Computed values

r²SCAN run on interstitial H near the interfaces of the HfO2/SiO2 stack on Si(110), 1.7 Å into the amorphous SiO2 from interface 4, the lower (110) face of Si against SiO2, bonded to 1 O at charge +1, bonded to 2 Hf at charge -1 (remark: one site in one model; the H stays a proton, with its electrons on the stack's own atoms; a charge may be bound only by the small cell; its depth differs with its charge; the same calculation in HSE06 missed its lab check) finished: Hubbard U of the defect level, U_eff, with q = 0 as the middle charge state = -1.24 eV
r2SCAN+rVV10 run on clean Si(100)-p(2×2) with buckled dimers, surface Si atom (bonded to 3 Si, and to O of the adsorbate; 0.2 Å below the adsorbate-free surface's top heavy atom) beside reacted SiMe3(OMe) (split into C3H9OSi (on Si) and CH3 (on Si)), coverage 0.85 per nm² (remark: other products may be lower) finished: shortest Si–Si bond length = 2.38 Å, max. Si-Si bond distance = 2.41 Å, Si–O(ads) bond length = 1.63 Å
r2SCAN+rVV10 run on Hf0.5Zr0.5O2 in the monoclinic P21/c structure, Sc content 6.25% of cation sites, oxygen-vacancy content 1.56% compensating and 3.12% uncompensated, per oxygen site, stress-free, one quasi-random Hf15Zr15Sc2O61 cell finished: mean Bader charge on Sc atoms = 2.08 e, mean Bader charge on Hf atoms = 2.61 e, mean Bader charge on Zr atoms = 2.62 e, mean Bader charge on O atoms = -1.35 e
PBEsol run on Lu-doped wurtzite AlN with Lu on 16.7% of cation sites, (0001) film at +3% biaxial strain, one quasi-random Al40Lu8N48 cell (remark: the same calculation in r2SCAN+rVV10 missed its lab check) finished: electromechanical coupling coefficient k_t² = 24.6 %
rev-vdW-DF2 run on the reaction RhCp(CO)2* → RhCp(CO)* + CO* on Rh(111) precovered with 5.7 NH per nm², 1.57 nm² cell (remark: this method missed its lab check on clean surfaces' barriers) finished: energy barrier for the surface reaction from the adsorbed initial state = 0.29 eV, transition-state level on the energy profile, with the gas-phase reactant as zero = -2.16 eV, transition-state destabilisation relative to the clean surface, both energies referenced to the gas (positive = less stable) = 0.96 eV
r2SCAN ΔSCF run on glassy InGaZnO4, O atom (neighbours Ga at 1.84 Å (which has 5 O), In at 2.09 Å (5 O), In at 2.13 Å (6 O); 2.51 Å from the defect) at interstitial H (charge -1; as H on metal; nearest metals Ga at 1.8 Å, In at 2.0 Å, Ga at 2.9 Å, In at 2.9 Å and In at 3.0 Å) (remark: not checked against measurements; a learned potential made the glass; usually not the lowest form at this charge; without the cell's charged background, about 0.2 eV higher per unit of positive charge) finished: ΔEB(O 1s) with respect to the pristine-film O average = -0.54 eV
HSE06 on HSE06+D3(BJ) geometries run on a-SiO2 on monolayer MoS2, Mo atom (bonded to 6 S at 2.38 to 2.39 Å; 3.1 Å into the monolayer MoS2 from the interface) in a stack (remark: one small model of the interface) finished: Mo IAO charge (ground state) = 0.41 e
CCSD(T)//ωB97X-D3(BJ) run on SiCl(OH)⁻ + Cl dissociation channel of electron attachment to an isolated SiCl2(OH) molecule (remark: not checked against measurements) finished: 0 K thermochemical limit for the reaction = 2.24 eV
HSE06 on r2SCAN geometries run on amorphous oxide with a metal composition of In:Ga:Zn = 10:1:1, O atom (bonded to 4 In at 2.11 to 2.23 Å), defect-free, quenched sample 3 (remark: such values missed their lab check; a learned potential made the glass) finished: C_Q (e²qQ/h) of ¹⁷O = -1.90 MHz
PBEsol ΔSCF on r2SCAN+rVV10 geometries run on pristine RuAl (110) facet, Cl atom (bonded to P, and to Ru of the surface) of intact adsorbed PCl3, coverage 1.00 per nm² (remark: not checked against measurements; at best metastable, as a reacted form is lower) finished: Cl 2p3/2 binding energy plus the adsorbate-free surface's work function minus the 2p3/2 binding energy of Cl bonded to P in gaseous PCl3 = -2.72 eV
RPBE//r2SCAN+rVV10 run on H-covered GaN(0001) with a 2×2 N-adatom reconstruction, neutral Ca atom on Ga's site, 1.05 nm² cell (remark: r2SCAN+rVV10 missed its lab check; includes a rearrangement of the surface; other bonds change too; the polar slab has an unscreened field) finished: segregation energy from the fifth atomic layer to the top atomic layer (a covered site) (negative if favourable) = -0.99 eV
r2SCAN+rVV10 run on tetragonal P42/nmc ZrO2 with Gd substituting 6.25% of the cation sites and charge-compensating vacancies on 1.56% of the O sites, clamped to the polar phase's (001) plane at -2% biaxial strain, in its own lowest orientation, one quasi-random Zr30Gd2O63 cell (remark: this method missed its lab check) finished: ⟨ε^S⟩, static relative permittivity = 34.6, strain-clamped static relative permittivity normal to the film, fourfold axis perpendicular to the film normal = 42.3, minimum principal static dielectric constant (clamped, constant strain) = 21.5, middle principal static relative permittivity at fixed strain = 38.5, largest principal static relative permittivity ε^S = 43.8